First-principles data

[RPBE at r²SCAN's lattice] AlN, Be–vacancy complex (Be_Al–V_N), defect charge 0, Cs point symmetry: average distance between the defect Be atom and 3 neighboring N atoms = 1.709 Å